Calculated properties

We ran RPBE-D3//r²SCAN+rVV10 on SiMe2(NMe2)2 adsorbed on AlN(0001), with NH2 on three in four of the top Al atoms and NH3 on the rest (coverage 1.00 per nm², intact) (remark: not checked against measurements; the slab has an unscreened polarization field) and found that its ΔE_ads (negative means binding) is -0.59 eV.
We ran r²SCAN+rVV10 on Co(CO)3(NO) adsorbed on bare Rh(111) (coverage 1.01 per nm², intact) (remark: this method missed its lab check; at best metastable, as a reacted form is lower in r2SCAN+rVV10) and found that its ΔE_ads (negative means binding) is -3.66 eV.
We ran RPBE//rev-vdW-DF2 on adsorbed Al(CH3)Cl2 on Mo(111) (remark: the same calculation in rev-vdW-DF2 missed its lab check) and found that its binding energy to the surface (negative if bound) is -2.43 eV and its E_form using solid Al and CH4, HCl and H2 gases as references is -3.85 eV.
When NF3 adsorbed on Si(100)-(2×1), with one OH and one H on each dimer, and every OH on the same side of the row (coverage 0.85 per nm², intact) is calculated with RPBE-D3//r²SCAN+rVV10 (remark: not checked against measurements; at best metastable, as a reacted form is lower in r2SCAN+rVV10), the ΔE_ads (negative means binding) is -0.07 eV.
When BuNH2 adsorbed on α-cristobalite SiO2(101) with 4.9 single silanols per nm² (coverage 0.61 per nm², intact) is calculated with rev-vdW-DF2//r²SCAN+rVV10 (remark: the same calculation in r2SCAN+rVV10 missed its lab check), the ΔE_ads (negative means binding) is -1.01 eV.
When adsorbed CH3NH2 on Ir(111) is calculated with optB88-vdW//rev-vdW-DF2 (remark: the same calculation in rev-vdW-DF2 missed its lab check), the binding energy to the surface (negative if bound) is -1.52 eV and the E_f [CH4(g)/NH3(g)/H2(g) reference] is -0.49 eV.
When CH3CH2CH3 adsorbed on Ru(10-11) is calculated with r²SCAN+rVV10//rev-vdW-DF2 (remark: the same calculation in rev-vdW-DF2 missed its lab check), the binding energy to the surface (negative if bound) is -0.61 eV and the energy of formation from CH4(g) and H2(g) is 0.90 eV.
We ran rev-vdW-DF2 on H2O on the Al/Ni-terminated (110) surface of NiAl at an initial O coverage of 10.7 atoms nm⁻² (0.94 nm² cell) (remark: this method missed its lab check on clean surfaces; the surface itself rearranges) and found that its binding energy to the surface (negative if bound) is -1.18 eV and its change in adsorption energy relative to the clean surface (positive = weaker binding) is -0.63 eV.
When CH3NCH2/C54-TiSi2(111) (Si-terminated) is calculated with RPBE//rev-vdW-DF2 (remark: the same calculation in rev-vdW-DF2 missed its lab check), the binding energy to the surface (negative if bound) is -0.77 eV and the E_f [CH4(g)/NH3(g)/H2(g) reference] is 2.55 eV.
When AlMe3 adsorbed on fluorinated α-Al2O3(0001), with 5.1 terminal F and 5.1 bridging F per nm² (coverage 0.73 per nm², intact) is calculated with HSE06-D3//r²SCAN+rVV10 (remark: not checked against measurements; partly dissociated, with a bond stretched by over 18%; counts from the monomer, though the vapour can be largely dimers; at best metastable, as a reacted form is lower in r2SCAN+rVV10), the ΔE_ads (negative means binding) is -1.70 eV.
We ran optB88-vdW//rev-vdW-DF2 on SiI3N(CH3)2 on (110)-oriented tetragonal MoSi2 with a mixed Mo/Si terminating layer (remark: the same calculation in rev-vdW-DF2 missed its lab check) and found that its binding energy to the surface (negative if bound) is -2.91 eV and its formation energy referenced to gas-phase CH4, NH3, SiH4, HI and H2 is -3.67 eV.
We ran r²SCAN+rVV10 on pyridine adsorbed on Si0.5Ge0.5(100)-(2×1), with one H on each dimer atom (coverage 0.82 per nm², intact) (remark: not checked against measurements; one random arrangement of the alloy) and found that its ΔE_ads (negative means binding) is -0.32 eV.
When SiCl4 adsorbed on hydroxylated MgO(111), with 13.1 bridging OH per nm² (coverage 1.09 per nm², intact) is calculated with r²SCAN+rVV10 (remark: not checked against measurements; a bond of the surface opens), the ΔE_ads (negative means binding) is -0.67 eV.
We ran rev-vdW-DF2//r²SCAN+rVV10 on adsorption structure of HfCl4 on bare, non-hydroxylated β-Si3N4(10-10) (coverage 0.76 per nm², intact) (remark: not checked against measurements; partly dissociated, with a bond stretched by over 18%; at best metastable, as a reacted form is lower in r2SCAN+rVV10) and found that its ΔE_ads (negative means binding) is -1.83 eV.
We ran rev-vdW-DF2 on SiMe3(OH) adsorbed on bare Cu(111) (coverage 1.14 per nm², intact) (remark: the same calculation in r2SCAN+rVV10 missed its lab check) and found that its ΔE_ads (negative means binding) is -0.56 eV.
When atomic I adsorbed on Si-terminated CoSi2(111) precovered with 6.3 I per nm² (1.12 nm² cell) is calculated with r²SCAN+rVV10//rev-vdW-DF2 (remark: the same calculation in rev-vdW-DF2 missed its lab check on clean surfaces), the binding energy to the surface (negative if bound) is -2.14 eV and the change in adsorption energy relative to the clean surface (positive = weaker binding) is 0.49 eV.
We ran rev-vdW-DF2//r²SCAN+rVV10 on tricarbonyl(1,3-cyclohexadiene)ruthenium adsorbed on hydroxylated monoclinic ZrO2(-111), with 4.5 bridging OH per nm² (coverage 0.75 per nm², intact) (remark: not checked against measurements) and found that its ΔE_ads (negative means binding) is -0.63 eV.
We ran RPBE//rev-vdW-DF2 on C6H6 adsorbed on Ru/Si-terminated CsCl-type RuSi(110) (remark: the same calculation in rev-vdW-DF2 missed its lab check) and found that its binding energy to the surface (negative if bound) is 0.68 eV and its energy of formation from CH4(g) and H2(g) is 7.68 eV.
When EtI adsorbed on bare W(110) (coverage 0.88 per nm², intact) is calculated with rev-vdW-DF2 (remark: the same calculation in r2SCAN+rVV10 missed its lab check; at best metastable, as a reacted form is lower in r2SCAN+rVV10), the ΔE_ads (negative means binding) is -1.35 eV.
When surface-bound C2H4 on (210)-oriented TiSi (silicon termination, axial lengths b < c < a) is calculated with RPBE//rev-vdW-DF2 (remark: the same calculation in rev-vdW-DF2 missed its lab check), the binding energy to the surface (negative if bound) is 0.00 eV and the energy of formation from CH4(g) and H2(g) is 2.42 eV.
We ran HSE06-D3//r²SCAN+rVV10 on hydroxylated anatase TiO2(001) (4.7 terminal OH per nm²) with adsorbed Si2H6 (coverage 0.78 per nm², intact) (remark: not checked against measurements; the real surface's reconstruction is left out; at best metastable, as a reacted form is lower in r2SCAN+rVV10) and found that its ΔE_ads (negative means binding) is -0.57 eV.
When (benzene)(1,3-cyclohexadiene)ruthenium adsorbed on amorphous Si2N2O with 1.7 NH2, 3.4 OH and 3.4 NH per nm² (coverage 0.85 per nm², intact) is calculated with rev-vdW-DF2//r²SCAN+rVV10 (remark: not checked against measurements; one small patch, and a learned potential made the glass; the surface is metastable, as it has a lower form), the ΔE_ads (negative means binding) is -0.78 eV.
We ran vdW-DF2 on NEt3 adsorbed on bare RuO2(110) (coverage 0.85 per nm², intact) (remark: the same calculation in r2SCAN+rVV10 missed its lab check) and found that its ΔE_ads (negative means binding) is -1.34 eV.
We ran RPBE-D3//r²SCAN+rVV10 on F2 adsorbed on a free sheet of graphene (coverage 0.77 per nm², intact) (remark: not checked against measurements; at best metastable, as a reacted form is lower in r2SCAN+rVV10) and found that its ΔE_ads (negative means binding) is -0.37 eV.